* Mg₂SeS (R-3m), sulfur monovacancy: DD-RSH-CAM transition level above valence band (+2/+1) 2.09 eV, transition level below conduction band (+2/+1) 1.32 eV, transition level above valence band (+1/0) 2.34 eV, transition level below conduction band (+1/0) 1.06 eV
* Ca₂Se₃O₈ (P-1), sodium substituting for calcium, atomic position 2i: 0.21, 0.34, 0.04: r²SCAN with HSE06 band edges transition level above valence band (0/-1) 1.40 eV, transition level below conduction band (0/-1) 3.52 eV
* Al₂S₃ (aluminum sulfide) (I4₁/amd), chlorine substituting for sulfur, 16h site at (0, 0.01, 0.08): HSE06 transition level above valence band (+1/0) 2.54 eV, transition level below conduction band (+1/0) 0.05 eV
* V₂Te₂O₉ (P2₁/c), vanadium-on-tellurium antisite defect, Wyck. 4e, frac. coords [0.14, 0.02, 0.29]: DD-RSH-CAM transition level above valence band (+1/0) 1.47 eV, transition level below conduction band (+1/0) 2.82 eV, transition level above valence band (0/-1) 1.84 eV, transition level below conduction band (0/-1) 2.45 eV
* ZnAl2Se4 (I-4), Se on Al's site, site 2b at 0 0 0.5: r²SCAN with HSE06 band edges (remark: further charges may be stable) transition level above valence band (+1/0) 1.15 eV, transition level below conduction band (+1/0) 2.15 eV, transition level above valence band (0/-1) 1.77 eV, transition level below conduction band (0/-1) 1.53 eV, transition level above valence band (-1/-2) 2.70 eV, transition level below conduction band (-1/-2) 0.60 eV
* PdBaS₂ (Cmcm), potassium substituting for barium: r²SCAN+rVV10 with HSE06 band edges transition level above valence band (0/-1) 0.04 eV, transition level below conduction band (0/-1) 1.15 eV
* 2H delafossite copper indium oxide, fluorine substituting for oxygen: r²SCAN with HSE06 band edges transition level above valence band (+1/0) 1.58 eV, transition level below conduction band (+1/0) 0.10 eV
* AlIn₂Sb₃ (I-4m2), tin substituting for indium: r²SCAN+rVV10 with HSE06 band edges transition level above valence band (+1/0) 0.93 eV, transition level below conduction band (+1/0) 0.00 eV
* Mg₄Se₃S (Pmn2₁), selenium monovacancy, crystallographic site 2a located at 0, 0.16, 0.62: HSE06 transition level above valence band (+2/0) 2.23 eV, transition level below conduction band (+2/0) 1.63 eV
* Mg2C (Fm-3m), P on C's site: r²SCAN with HSE06 band edges transition level above valence band (+1/0) 1.38 eV, transition level below conduction band (+1/0) 0.02 eV
* SbO₅As (P2₁2₁2₁), oxygen monovacancy, crystallographic site 4a located at 0.19, 0.02, 0.81: HSE06 transition level above valence band (+2/0) 2.21 eV, transition level below conduction band (+2/0) 1.76 eV, transition level above valence band (0/-1) 3.65 eV, transition level below conduction band (0/-1) 0.32 eV
* CaTa2O(P4O13)(P2O7) (C2/m), N on O's site, site 8j at 0.09 0.38 0.97: HSE06 transition level above valence band (+1/0) 0.91 eV, transition level below conduction band (+1/0) 3.90 eV, transition level above valence band (0/-1) 1.70 eV, transition level below conduction band (0/-1) 3.12 eV
* GeTe₂O₆ (P2₁/c), aluminum substituting for germanium: r²SCAN with HSE06 band edges transition level above valence band (0/-1) 1.31 eV, transition level below conduction band (0/-1) 4.06 eV
* Hg2Ge2AsP3 (C2), P vacancy, site 4c at 0.25 0.24 0.28: r²SCAN with HSE06 band edges (remark: further charges may be stable) transition level above valence band (0/-1) 0.14 eV, transition level below conduction band (0/-1) 0.35 eV
* PdLi₂O₂ (Immm), zinc substituting for lithium: r²SCAN with HSE06 band edges (remark: further charges may be stable) transition level above valence band (+1/0) 2.18 eV, transition level below conduction band (+1/0) 1.01 eV
* GaCd₂AgS₄ (I-42m), interstitial hydrogen atom: HSE06 transition level above valence band (+1/0) 2.07 eV, transition level below conduction band (+1/0) 0.03 eV, transition level above valence band (0/-1) 2.08 eV, transition level below conduction band (0/-1) 0.02 eV